1. (110)-oriented silicon with hydrogen surface termination outside the reaction site, band of the symmetric Ge-H stretch of GeH3 bonded to Ge (one mode per cell) at the reacting site before the step GeH3* → GeH* + H2(g) (at two bonded surface atoms (Ge-GeH3 and Ge-H)), computational cell 1.3 nm² in area: rev-vdW-DF2 (remark: not checked against measurements) IIR per cell (E ⊥ surface) 44 km/mol